Relaxed structures from a DFT study of N on Si's site at the Si core of the basal 30° Shockley partial in SiC (P63mc)

They can include metastable forms and reference structures, such as a clean host or a free molecule. Learned potentials proposed many of the starting structures, and made any amorphous part.

The defect in the dipole's cell (C448NSi447, charge -1), relaxed in r2SCAN:
896
Lattice="19.1785 -20.1684 -0.681 18.2296 20.1684 0.7312 0 0 12.3107" pbc="T T T"
C 20.71 -0.311 0.026
Si 17.145 0.311 0.041
Si 20.82 -2.197 0.148
C 15.392 -0.33 0.094
Si 11.867 0.265 0.05
Si 27.66 0.611 0.116
C 17.279 -17.956 0.182
Si 20.837 -17.333 0.19
C 20.89 -15.442 0.244
C 20.893 -5.353 0.249
Si 19.104 -4.727 0.235
C 19.049 -2.833 0.167
C 24.439 -2.788 0.205
Si 15.489 -2.219 0.198
Si 26.222 -2.114 0.24
C 15.56 -15.431 0.273
Si 19.116 -14.808 0.253
C 19.143 -12.913 0.286
C 24.503 -12.926 0.313
Si 15.587 -12.286 0.318
Si 20.926 -12.289 0.289
C 15.594 -10.402 0.321
C 20.932 -10.398 0.303
Si 17.37 -9.771 0.301
Si 22.713 -9.76 0.325
C 17.36 -7.879 0.286
C 22.703 -7.862 0.321
Si 15.581 -7.261 0.299
Si 20.917 -7.242 0.288
C 15.559 -5.376 0.274
Si 13.78 -4.758 0.313
Si 24.473 -4.684 0.291
C 13.738 -2.864 0.278
Si 10.247 -2.321 0.338
C 13.81 -12.899 0.355
C 10.258 -10.398 0.423
C 26.288 -10.4 0.386
Si 12.036 -9.779 0.372
C 12.031 -7.896 0.355
Si 10.251 -7.291 0.416
Si 26.282 -7.2 0.398
C 10.247 -5.418 0.421
C 26.277 -5.293 0.369
Si 28.069 -9.759 0.452
C 28.064 -7.848 0.479
Si 8.477 -4.789 0.495
C 8.484 -2.91 0.534
C 31.662 -5.335 0.595
Si 29.879 -4.668 0.551
C 29.917 -2.763 0.618
Si 4.996 -2.224 0.648
Si 8.666 0.247 0.591
C 3.218 -2.847 0.662
Si 31.741 -2.178 0.685
C 5.073 -0.329 0.746
C 31.912 -0.291 0.815
Si 3.324 0.311 0.773
Si 35.422 0.322 0.829
Si 30.206 0.403 0.884
C 3.427 2.202 0.87
Si 7.051 2.788 0.937
Si 33.75 2.848 0.947
C 8.847 2.114 0.99
C 30.28 2.29 0.985
C 7.091 4.686 0.995
Si 5.304 5.34 0.962
Si 7.112 7.865 1.041
Si 28.549 2.979 1.099
C 28.51 4.833 1.139
Si 10.699 5.3 1.124
Si 32.025 5.38 1.054
C 10.689 7.215 1.125
Si 26.723 5.395 1.24
C 26.713 7.281 1.232
Si 12.472 7.858 1.208
Si 28.49 7.893 1.166
C 12.462 9.759 1.217
Si 24.928 10.388 1.227
C 24.928 12.273 1.222
Si 12.464 12.937 1.248
C 24.997 2.23 1.319
C 12.498 4.686 1.261
C 23.189 4.739 1.327
Si 16.079 5.35 1.332
C 16.052 7.248 1.286
C 21.388 7.258 1.313
Si 17.83 7.875 1.307
Si 23.162 7.88 1.289
C 17.817 9.765 1.293
C 23.152 9.765 1.267
Si 14.245 10.396 1.262
Si 19.597 10.396 1.293
C 14.247 12.298 1.281
C 19.601 12.29 1.299
Si 17.824 12.915 1.307
Si 23.158 12.902 1.269
C 17.849 14.805 1.337
C 23.172 14.787 1.299
Si 16.076 15.442 1.335
Si 21.408 15.428 1.335
C 14.339 2.19 1.428
C 19.705 2.213 1.439
Si 12.525 2.787 1.358
Si 17.921 2.835 1.436
Si 23.236 2.845 1.388
C 17.866 4.725 1.364
Si 21.413 5.363 1.351
C 16.129 17.337 1.394
Si 17.919 17.964 1.412
C 23.349 -0.295 1.549
Si 19.809 0.316 1.549
C 18.004 19.859 1.489
C 18.056 -0.322 1.584
Si 14.451 0.298 1.606
Si 25.132 0.325 1.566
C 19.935 -17.959 1.714
Si 18.171 -17.328 1.731
C 16.39 -2.847 1.737
C 21.725 -2.823 1.707
Si 18.148 -2.211 1.694
Si 23.505 -2.173 1.719
C 12.66 -0.352 1.698
C 18.22 -15.439 1.786
Si 16.45 -14.804 1.814
Si 21.794 -14.814 1.793
C 16.474 -12.912 1.848
C 21.82 -12.916 1.826
Si 18.253 -12.289 1.83
Si 23.607 -12.291 1.85
C 18.26 -10.401 1.838
Si 20.039 -9.767 1.838
C 14.693 -7.882 1.847
C 20.029 -7.873 1.827
Si 18.247 -7.252 1.819
C 18.222 -5.365 1.785
C 23.576 -5.339 1.824
Si 16.44 -4.74 1.796
Si 21.781 -4.715 1.783
C 27.172 -2.709 1.841
Si 12.826 -2.235 1.81
Si 12.926 -12.279 1.906
C 12.928 -10.4 1.902
C 23.61 -10.396 1.87
Si 14.702 -9.773 1.864
Si 25.393 -9.754 1.916
C 25.386 -7.846 1.924
Si 12.911 -7.27 1.882
Si 23.595 -7.227 1.864
C 12.891 -5.382 1.868
Si 11.111 -4.762 1.943
Si 27.174 -4.631 1.92
N 28.043 0.821 1.875
Si 9.364 -9.784 1.971
C 9.361 -7.905 1.96
Si 7.588 -7.283 2.02
Si 28.959 -7.207 2.035
C 7.596 -5.406 2.044
C 11.064 -2.834 1.951
C 28.962 -5.302 2.052
Si 5.836 -4.755 2.103
Si 7.663 -2.262 2.116
Si 28.964 -2.064 2.132
Si 32.572 -4.71 2.156
C 5.874 -2.859 2.161
C 32.624 -2.815 2.221
Si 2.345 -2.21 2.212
C 7.826 -0.369 2.195
Si 34.424 -2.197 2.26
C 2.42 -0.315 2.29
C 29.143 -0.108 2.349
Si 0.667 0.318 2.311
Si 6.025 0.286 2.276
C 34.522 -0.303 2.358
Si 32.763 0.335 2.388
C 6.126 2.174 2.443
Si 4.345 2.82 2.426
C 32.865 2.223 2.485
Si 31.119 2.875 2.546
C 4.396 4.713 2.485
C 27.717 2.181 2.556
Si 9.782 2.728 2.621
C 9.792 4.647 2.626
C 31.139 4.759 2.602
Si 8.002 5.312 2.559
C 8.008 7.224 2.585
Si 29.376 5.406 2.675
C 29.381 7.287 2.697
Si 9.792 7.855 2.654
C 9.786 9.761 2.681
Si 11.566 10.402 2.746
Si 25.897 2.782 2.819
C 25.865 4.712 2.792
Si 13.396 5.332 2.802
Si 24.081 5.352 2.847
C 13.375 7.234 2.762
C 24.057 7.253 2.822
Si 15.154 7.869 2.813
Si 20.497 7.878 2.849
Si 25.824 7.885 2.775
C 15.141 9.763 2.808
C 20.486 9.766 2.83
C 25.817 9.765 2.757
Si 16.924 10.396 2.829
Si 22.263 10.393 2.809
C 11.564 12.311 2.772
C 16.927 12.293 2.841
C 22.266 12.284 2.81
Si 15.147 12.922 2.829
Si 20.494 12.911 2.838
C 11.607 2.136 2.9
C 22.353 2.221 2.945
C 15.191 4.715 2.872
C 20.529 4.731 2.9
Si 18.749 5.357 2.895
C 18.722 7.253 2.853
C 15.172 14.813 2.859
C 20.514 14.799 2.868
Si 18.746 15.435 2.885
C 18.793 17.329 2.941
C 17.036 2.205 2.984
Si 15.241 2.824 2.956
Si 20.581 2.839 2.964
C 15.401 -0.335 3.138
C 20.691 -0.315 3.109
C 25.906 -0.284 3.098
Si 17.15 0.309 3.098
Si 22.449 0.321 3.074
C 19.043 -2.836 3.247
Si 20.811 -2.202 3.226
C 17.277 -17.955 3.261
Si 20.838 -17.333 3.266
C 20.891 -15.442 3.321
Si 19.116 -14.808 3.33
C 15.56 -5.377 3.349
C 20.891 -5.357 3.328
Si 19.102 -4.729 3.314
C 13.739 -2.868 3.335
C 24.422 -2.817 3.286
Si 15.489 -2.223 3.263
Si 26.202 -2.046 3.31
Si 11.792 0.254 3.298
C 15.559 -15.432 3.353
C 13.811 -12.903 3.434
C 19.143 -12.913 3.363
C 24.501 -12.922 3.391
Si 15.587 -12.288 3.394
Si 20.927 -12.289 3.366
C 15.593 -10.404 3.396
C 20.932 -10.399 3.38
Si 12.035 -9.781 3.447
Si 17.369 -9.772 3.378
Si 22.713 -9.761 3.403
C 12.031 -7.897 3.432
C 17.36 -7.88 3.362
C 22.703 -7.864 3.399
Si 15.581 -7.262 3.376
Si 20.917 -7.244 3.366
C 26.272 -5.298 3.445
Si 13.781 -4.76 3.385
Si 24.464 -4.69 3.368
C 10.256 -10.4 3.5
C 26.288 -10.4 3.464
Si 28.069 -9.759 3.529
Si 10.251 -7.293 3.484
Si 26.28 -7.201 3.474
C 10.245 -5.42 3.491
C 28.064 -7.848 3.555
Si 8.474 -4.795 3.583
Si 29.873 -4.66 3.612
C 8.472 -2.92 3.645
Si 10.227 -2.319 3.598
C 31.657 -5.33 3.67
C 3.218 -2.847 3.734
C 29.905 -2.741 3.665
Si 4.998 -2.224 3.717
Si 31.724 -2.171 3.757
C 5.082 -0.329 3.79
Si 3.329 0.311 3.831
Si 8.594 0.261 3.841
C 31.81 -0.282 3.893
Si 35.42 0.323 3.906
C 3.43 2.201 3.944
Si 30.035 0.386 3.96
Si 7.037 2.803 4.022
Si 33.747 2.847 4.029
Si 5.301 5.345 4.041
C 8.812 2.138 4.086
C 30.228 2.25 4.09
C 7.083 4.696 4.074
Si 32.024 5.376 4.135
Si 7.112 7.865 4.119
C 10.217 -0.509 4.161
Si 28.477 2.843 4.16
C 28.48 4.745 4.202
Si 10.701 5.3 4.198
C 10.69 7.215 4.201
Si 28.486 7.892 4.241
C 12.503 4.69 4.332
Si 26.716 5.376 4.306
C 26.713 7.268 4.304
Si 12.472 7.858 4.284
C 12.462 9.759 4.294
C 23.152 9.764 4.34
Si 14.245 10.397 4.339
Si 24.928 10.389 4.302
C 24.928 12.274 4.298
Si 12.462 12.94 4.324
Si 23.158 12.902 4.343
C 24.985 2.232 4.406
Si 12.538 2.797 4.429
C 17.864 4.724 4.442
C 23.186 4.741 4.403
Si 16.078 5.349 4.41
Si 21.412 5.364 4.423
C 16.051 7.247 4.364
C 21.387 7.259 4.389
Si 17.829 7.875 4.384
Si 23.161 7.878 4.36
C 17.816 9.765 4.371
Si 19.596 10.396 4.37
C 14.246 12.3 4.358
C 19.601 12.29 4.376
Si 17.824 12.915 4.385
C 17.849 14.805 4.414
C 23.172 14.787 4.372
Si 16.075 15.441 4.412
Si 21.408 15.428 4.41
Si 25.068 0.325 4.53
C 14.357 2.192 4.5
C 19.701 2.212 4.52
Si 17.917 2.833 4.514
Si 23.228 2.849 4.459
C 16.128 17.336 4.471
Si 17.918 17.964 4.49
C 23.303 -0.299 4.648
Si 19.795 0.315 4.632
C 18.002 19.859 4.569
C 18.036 -0.322 4.667
Si 14.537 0.297 4.669
C 19.937 -17.96 4.792
Si 18.171 -17.329 4.808
C 16.378 -2.844 4.816
C 21.715 -2.829 4.787
Si 18.14 -2.211 4.773
Si 23.489 -2.178 4.777
C 12.846 -0.367 4.755
C 18.22 -15.439 4.864
Si 16.45 -14.804 4.892
Si 21.792 -14.81 4.871
C 16.473 -12.911 4.925
C 21.819 -12.913 4.904
Si 18.253 -12.289 4.907
Si 23.607 -12.291 4.928
C 18.259 -10.401 4.916
C 23.61 -10.396 4.949
Si 14.705 -9.78 4.941
Si 20.038 -9.767 4.916
C 14.703 -7.896 4.924
C 20.027 -7.873 4.906
Si 18.245 -7.252 4.897
Si 23.594 -7.23 4.944
C 12.925 -5.421 4.945
C 18.218 -5.365 4.863
C 23.572 -5.345 4.907
Si 16.434 -4.738 4.874
Si 21.777 -4.719 4.862
C 27.183 -2.729 4.917
Si 12.872 -2.262 4.883
Si 12.921 -12.284 4.98
C 12.926 -10.403 4.979
Si 9.365 -9.781 5.048
Si 25.393 -9.755 4.994
C 9.364 -7.898 5.038
C 25.386 -7.846 5.002
Si 12.928 -7.29 4.959
Si 11.152 -4.841 5.017
Si 27.175 -4.64 4.99
C 11.165 -3.011 5.021
Si 7.587 -7.285 5.099
Si 28.961 -7.207 5.109
C 7.588 -5.411 5.124
C 28.968 -5.301 5.125
Si 5.827 -4.761 5.181
Si 32.571 -4.711 5.23
C 5.842 -2.873 5.241
Si 7.6 -2.254 5.198
Si 28.997 -2.127 5.217
C 32.622 -2.816 5.289
Si 2.352 -2.211 5.29
Si 34.421 -2.197 5.332
C 7.614 -0.359 5.295
C 2.437 -0.315 5.366
C 34.509 -0.302 5.422
Si 0.674 0.317 5.387
Si 5.929 0.302 5.367
Si 32.746 0.335 5.445
C 29.148 -0.248 5.502
C 6.102 2.188 5.523
Si 4.335 2.832 5.506
C 32.85 2.223 5.558
Si 31.098 2.865 5.626
C 4.39 4.721 5.563
Si 8.004 5.313 5.636
C 27.588 2.353 5.745
Si 9.8 2.741 5.688
C 9.797 4.654 5.703
C 31.131 4.751 5.676
Si 29.365 5.388 5.735
C 8.008 7.225 5.663
Si 9.793 7.855 5.731
C 13.373 7.232 5.841
C 29.375 7.274 5.761
Si 25.821 7.887 5.848
C 9.786 9.761 5.758
C 25.817 9.767 5.831
Si 11.567 10.402 5.823
C 11.565 12.31 5.849
C 10.243 -0.517 5.901
Si 25.831 2.905 5.893
C 25.825 4.781 5.875
Si 13.394 5.328 5.883
Si 24.056 5.385 5.924
C 18.722 7.254 5.93
C 24.045 7.273 5.9
Si 15.153 7.868 5.89
Si 20.497 7.879 5.925
C 15.141 9.762 5.884
C 20.486 9.767 5.907
Si 16.924 10.395 5.907
Si 22.264 10.394 5.885
C 16.927 12.293 5.919
C 22.267 12.286 5.886
Si 15.147 12.921 5.906
Si 20.494 12.911 5.915
C 15.171 14.813 5.935
C 20.516 14.8 5.945
C 11.637 2.155 5.959
C 22.353 2.224 6.027
Si 15.237 2.823 6.037
Si 20.58 2.842 6.043
C 15.19 4.714 5.952
C 20.53 4.733 5.976
Si 18.75 5.358 5.972
Si 18.747 15.436 5.962
C 18.795 17.331 6.018
C 25.919 -0.297 6.097
Si 27.56 0.538 6.124
C 17.034 2.206 6.067
C 20.683 -0.315 6.196
Si 11.867 0.265 6.205
Si 17.145 0.31 6.199
Si 22.433 0.327 6.151
C 17.272 -17.956 6.335
Si 20.838 -17.332 6.344
C 19.042 -2.837 6.325
Si 20.809 -2.201 6.303
C 15.393 -0.33 6.25
C 15.555 -15.433 6.428
C 20.89 -15.442 6.399
Si 19.117 -14.808 6.408
C 19.143 -12.913 6.441
Si 20.927 -12.288 6.444
C 17.36 -7.88 6.442
Si 20.916 -7.244 6.445
C 15.559 -5.377 6.43
C 20.89 -5.357 6.407
Si 19.101 -4.729 6.392
Si 24.465 -4.696 6.443
C 13.738 -2.864 6.434
C 24.418 -2.807 6.359
Si 15.489 -2.22 6.354
Si 26.194 -2.137 6.37
C 13.807 -12.903 6.509
C 24.503 -12.925 6.469
Si 15.585 -12.288 6.472
C 15.592 -10.404 6.477
C 20.932 -10.399 6.458
C 26.288 -10.4 6.542
Si 12.035 -9.779 6.526
Si 17.369 -9.772 6.456
Si 22.713 -9.761 6.482
C 12.031 -7.896 6.51
C 22.703 -7.864 6.48
Si 15.581 -7.262 6.454
C 26.274 -5.298 6.524
Si 13.78 -4.758 6.468
Si 10.248 -2.321 6.493
C 10.258 -10.401 6.575
Si 28.07 -9.759 6.606
C 28.066 -7.846 6.632
Si 10.251 -7.291 6.57
Si 26.281 -7.204 6.552
C 10.247 -5.417 6.576
Si 8.477 -4.789 6.65
C 31.667 -5.341 6.748
Si 29.885 -4.684 6.696
C 8.484 -2.91 6.69
Si 8.666 0.247 6.747
C 3.218 -2.847 6.817
C 29.931 -2.789 6.753
Si 4.996 -2.224 6.803
Si 31.741 -2.183 6.837
C 5.073 -0.329 6.901
Si 3.325 0.311 6.928
C 31.872 -0.291 6.977
Si 30.129 0.348 7.049
Si 35.41 0.323 6.978
C 3.428 2.202 7.025
C 8.848 2.114 7.145
Si 7.051 2.788 7.092
Si 33.74 2.846 7.102
Si 5.305 5.34 7.118
C 30.204 2.245 7.164
C 7.091 4.686 7.151
Si 32.017 5.375 7.21
Si 7.112 7.865 7.196
Si 28.474 2.957 7.271
C 28.491 4.816 7.3
Si 10.699 5.3 7.279
C 10.69 7.215 7.28
Si 28.488 7.89 7.316
C 12.498 4.686 7.416
Si 26.71 5.406 7.389
C 16.052 7.248 7.441
C 26.709 7.287 7.384
Si 12.472 7.858 7.362
Si 23.157 7.887 7.44
C 12.463 9.759 7.371
C 17.817 9.766 7.448
C 23.15 9.77 7.42
Si 14.246 10.395 7.417
Si 19.597 10.396 7.448
Si 24.928 10.389 7.379
C 14.249 12.296 7.436
C 24.928 12.273 7.376
Si 12.467 12.933 7.402
Si 23.157 12.902 7.423
C 24.998 2.247 7.484
Si 12.525 2.787 7.513
Si 23.225 2.856 7.54
C 17.866 4.726 7.52
C 23.184 4.747 7.483
Si 16.079 5.35 7.487
Si 21.408 5.366 7.503
C 21.385 7.26 7.467
Si 17.829 7.875 7.462
C 19.601 12.291 7.454
Si 17.824 12.916 7.462
C 17.848 14.806 7.491
C 23.172 14.787 7.454
Si 16.074 15.442 7.489
Si 21.407 15.428 7.49
C 16.125 17.338 7.546
Si 25.068 0.346 7.631
C 14.339 2.19 7.584
C 19.704 2.215 7.599
Si 17.919 2.836 7.593
Si 17.916 17.964 7.565
C 17.996 19.86 7.641
C 18.053 -0.322 7.748
C 23.335 -0.301 7.717
Si 19.803 0.318 7.715
Si 14.451 0.298 7.763
C 19.935 -17.959 7.867
Si 18.171 -17.328 7.882
C 18.22 -15.438 7.939
Si 21.794 -14.814 7.948
C 18.221 -5.365 7.942
Si 21.778 -4.717 7.94
C 16.389 -2.847 7.894
C 21.722 -2.825 7.865
Si 18.147 -2.211 7.852
Si 23.497 -2.183 7.863
C 12.66 -0.352 7.853
Si 16.45 -14.803 7.966
C 16.474 -12.911 8.001
C 21.82 -12.916 7.981
Si 18.253 -12.289 7.984
Si 23.607 -12.291 8.006
C 18.26 -10.401 7.993
C 23.61 -10.396 8.026
Si 14.702 -9.772 8.019
Si 20.039 -9.767 7.994
C 14.693 -7.881 8.002
C 20.028 -7.872 7.985
Si 12.912 -7.269 8.037
Si 18.246 -7.252 7.975
Si 23.595 -7.228 8.023
C 12.891 -5.381 8.023
C 23.576 -5.336 7.986
Si 16.439 -4.74 7.952
C 27.201 -2.719 7.991
Si 12.826 -2.235 7.965
Si 12.924 -12.276 8.058
C 12.927 -10.398 8.056
Si 9.365 -9.783 8.124
Si 25.393 -9.755 8.072
C 9.361 -7.904 8.114
C 25.386 -7.845 8.081
Si 11.111 -4.762 8.098
Si 27.184 -4.646 8.068
C 11.064 -2.834 8.107
Si 7.588 -7.283 8.175
Si 28.962 -7.213 8.19
C 7.595 -5.406 8.199
C 28.972 -5.309 8.208
Si 5.836 -4.755 8.258
Si 32.574 -4.714 8.311
C 5.874 -2.86 8.316
Si 7.663 -2.262 8.271
Si 29.044 -2.15 8.3
C 7.826 -0.369 8.35
C 32.626 -2.818 8.375
Si 2.344 -2.21 8.367
Si 34.425 -2.197 8.414
C 2.418 -0.315 8.443
Si 6.025 0.286 8.431
C 34.518 -0.303 8.509
Si 0.665 0.319 8.462
Si 32.756 0.334 8.542
Si 27.634 0.549 8.499
C 29.277 -0.285 8.607
C 6.126 2.174 8.598
C 32.849 2.224 8.635
Si 4.345 2.82 8.582
C 4.396 4.713 8.64
Si 31.094 2.864 8.702
Si 8.002 5.312 8.715
C 8.008 7.224 8.741
C 27.625 2.37 8.848
Si 9.781 2.728 8.776
C 9.792 4.647 8.782
C 31.13 4.754 8.754
Si 29.371 5.411 8.832
C 29.379 7.291 8.848
Si 9.792 7.855 8.809
C 9.786 9.761 8.836
C 13.375 7.234 8.917
Si 25.82 7.893 8.93
C 25.816 9.77 8.911
Si 11.568 10.4 8.901
C 11.567 12.307 8.927
Si 25.856 2.911 8.987
C 15.191 4.715 9.027
C 25.831 4.787 8.953
Si 13.396 5.332 8.958
Si 24.058 5.389 9.004
C 18.722 7.254 9.008
C 24.045 7.276 8.978
Si 15.155 7.868 8.968
Si 20.496 7.88 9.004
C 15.142 9.762 8.963
C 20.486 9.767 8.985
Si 16.925 10.395 8.985
Si 22.263 10.396 8.964
C 16.929 12.293 8.997
C 22.266 12.286 8.965
Si 15.149 12.92 8.984
Si 20.494 12.911 8.993
C 15.173 14.812 9.014
C 20.514 14.799 9.023
Si 18.745 15.435 9.039
C 11.606 2.136 9.055
C 17.035 2.206 9.141
C 22.361 2.226 9.104
Si 15.24 2.824 9.112
Si 20.582 2.842 9.122
C 20.53 4.733 9.056
Si 18.749 5.358 9.051
C 18.791 17.33 9.094
C 26.066 -0.241 9.191
Si 22.463 0.332 9.24
C 15.399 -0.334 9.295
C 20.706 -0.311 9.275
Si 17.147 0.31 9.257
C 17.28 -17.955 9.41
Si 20.838 -17.333 9.42
C 19.047 -2.833 9.405
C 24.446 -2.786 9.434
Si 15.489 -2.223 9.419
Si 20.816 -2.198 9.385
C 15.561 -15.429 9.502
C 20.89 -15.442 9.476
Si 19.116 -14.808 9.484
C 19.143 -12.913 9.518
C 24.501 -12.923 9.546
Si 15.588 -12.285 9.548
Si 20.927 -12.288 9.521
C 20.932 -10.398 9.536
Si 17.37 -9.771 9.533
C 17.36 -7.879 9.518
Si 15.581 -7.261 9.532
Si 20.917 -7.242 9.523
C 15.56 -5.376 9.505
C 20.892 -5.353 9.486
Si 13.78 -4.76 9.541
Si 19.103 -4.728 9.47
Si 24.476 -4.684 9.521
C 13.739 -2.868 9.491
Si 26.237 -2.111 9.458
Si 11.791 0.254 9.454
C 13.812 -12.897 9.584
C 15.594 -10.402 9.551
C 26.288 -10.4 9.62
Si 12.036 -9.777 9.602
Si 22.714 -9.761 9.559
C 12.032 -7.894 9.587
C 22.704 -7.862 9.557
Si 10.251 -7.292 9.639
Si 26.283 -7.203 9.63
C 10.245 -5.42 9.646
C 26.28 -5.294 9.601
C 10.257 -10.393 9.655
Si 28.07 -9.76 9.685
C 28.066 -7.848 9.712
Si 8.474 -4.795 9.739
C 31.667 -5.343 9.828
Si 29.886 -4.686 9.784
C 8.472 -2.92 9.8
Si 10.227 -2.319 9.753
C 3.218 -2.846 9.889
C 29.931 -2.789 9.852
Si 4.997 -2.224 9.872
Si 31.742 -2.178 9.924
C 5.082 -0.329 9.945
Si 3.328 0.311 9.985
Si 8.593 0.262 9.996
C 31.861 -0.285 10.077
Si 35.427 0.323 10.057
C 3.429 2.201 10.099
Si 30.098 0.366 10.16
C 8.812 2.138 10.241
C 30.218 2.253 10.25
Si 7.037 2.803 10.177
Si 33.751 2.85 10.173
C 7.083 4.696 10.23
Si 5.301 5.345 10.196
C 10.216 -0.509 10.316
Si 32.026 5.384 10.282
Si 7.112 7.865 10.274
Si 28.48 2.923 10.373
C 28.492 4.801 10.386
Si 10.7 5.3 10.353
C 10.69 7.215 10.357
Si 12.472 7.857 10.44
Si 28.489 7.902 10.397
C 12.463 9.758 10.45
C 12.503 4.69 10.488
Si 26.716 5.407 10.473
C 16.052 7.247 10.519
C 21.386 7.261 10.545
C 26.713 7.289 10.463
Si 17.829 7.875 10.54
Si 23.157 7.889 10.519
C 17.817 9.765 10.526
C 23.151 9.771 10.498
Si 14.247 10.394 10.495
Si 19.597 10.396 10.526
Si 24.928 10.391 10.458
C 14.25 12.296 10.514
C 19.601 12.29 10.532
C 24.929 12.275 10.453
Si 12.468 12.932 10.48
Si 17.825 12.915 10.54
Si 23.158 12.903 10.499
C 23.172 14.788 10.527
C 25.011 2.263 10.562
Si 12.537 2.797 10.585
Si 23.233 2.857 10.62
C 17.865 4.725 10.598
C 23.187 4.749 10.561
Si 16.078 5.349 10.566
Si 21.41 5.367 10.582
C 17.849 14.805 10.57
Si 16.076 15.441 10.568
Si 21.407 15.428 10.565
C 16.129 17.336 10.626
Si 17.919 17.964 10.644
Si 25.162 0.378 10.726
C 14.355 2.192 10.656
C 19.703 2.214 10.675
Si 17.918 2.834 10.67
C 18.006 19.859 10.72
C 18.039 -0.32 10.822
C 23.398 -0.287 10.786
Si 14.535 0.297 10.825
Si 19.801 0.318 10.79
C 19.938 -17.961 10.946
C 21.736 -2.817 10.94
Si 18.142 -2.208 10.929
Si 23.515 -2.171 10.942
C 12.845 -0.367 10.91
Si 18.172 -17.329 10.961
C 18.22 -15.439 11.018
Si 16.45 -14.803 11.045
Si 21.791 -14.81 11.027
C 18.219 -5.364 11.019
Si 16.434 -4.737 11.03
Si 21.784 -4.712 11.017
C 16.379 -2.843 10.972
Si 12.871 -2.262 11.039
C 16.473 -12.91 11.08
C 21.819 -12.914 11.059
Si 12.928 -12.273 11.136
Si 18.253 -12.289 11.062
Si 23.607 -12.291 11.084
C 12.93 -10.395 11.134
C 18.26 -10.401 11.071
C 23.61 -10.396 11.104
Si 14.708 -9.776 11.096
Si 20.038 -9.767 11.072
Si 25.393 -9.754 11.149
C 14.704 -7.893 11.08
C 20.027 -7.872 11.061
Si 12.929 -7.289 11.115
Si 18.245 -7.251 11.052
Si 23.596 -7.224 11.099
C 12.925 -5.421 11.101
C 23.581 -5.331 11.06
C 27.194 -2.715 11.075
Si 9.366 -9.778 11.205
C 9.364 -7.896 11.194
C 25.387 -7.844 11.158
Si 11.151 -4.841 11.173
Si 27.183 -4.641 11.15
C 11.164 -3.011 11.176
Si 7.587 -7.285 11.255
Si 28.961 -7.212 11.27
C 7.588 -5.41 11.279
C 28.969 -5.308 11.29
Si 5.826 -4.761 11.337
Si 32.575 -4.714 11.389
C 5.841 -2.873 11.396
Si 7.6 -2.254 11.353
Si 2.352 -2.211 11.445
Si 29.018 -2.118 11.384
C 7.613 -0.359 11.45
C 32.63 -2.821 11.454
Si 34.429 -2.197 11.492
C 2.438 -0.315 11.521
Si 0.675 0.317 11.542
Si 5.928 0.302 11.522
C 34.539 -0.304 11.582
Si 32.789 0.337 11.604
C 29.17 -0.226 11.689
C 6.102 2.188 11.678
C 32.874 2.228 11.704
Si 4.334 2.832 11.662
C 4.39 4.721 11.718
Si 9.8 2.741 11.844
Si 31.133 2.888 11.764
C 31.144 4.771 11.822
Si 8.003 5.313 11.791
C 8.008 7.224 11.818
C 27.608 2.381 11.928
C 9.797 4.654 11.859
Si 29.383 5.425 11.898
C 29.383 7.3 11.922
Si 9.793 7.854 11.887
C 9.786 9.76 11.914
C 25.828 4.792 12.034
Si 13.394 5.328 12.039
C 13.373 7.232 11.996
Si 15.154 7.868 12.046
Si 25.822 7.891 12.01
C 15.142 9.762 12.041
C 25.818 9.77 11.99
Si 11.567 10.4 11.979
Si 22.264 10.394 12.044
C 11.566 12.308 12.005
C 22.268 12.286 12.044
C 10.242 -0.517 12.056
C 11.637 2.155 12.114
Si 25.848 2.92 12.076
C 15.189 4.714 12.108
C 20.532 4.732 12.133
Si 18.751 5.358 12.129
Si 24.058 5.389 12.084
C 18.723 7.254 12.086
C 24.045 7.276 12.055
Si 20.498 7.879 12.083
C 20.487 9.767 12.064
Si 16.924 10.395 12.063
C 16.928 12.292 12.075
Si 15.148 12.92 12.062
Si 20.495 12.912 12.071
C 15.174 14.811 12.092
C 20.516 14.8 12.101
Si 18.747 15.436 12.118
C 17.034 2.206 12.221
C 22.363 2.225 12.177
Si 15.236 2.823 12.192
Si 20.585 2.841 12.198
C 18.796 17.331 12.174
C 26.036 -0.249 12.313
Si 22.474 0.329 12.306
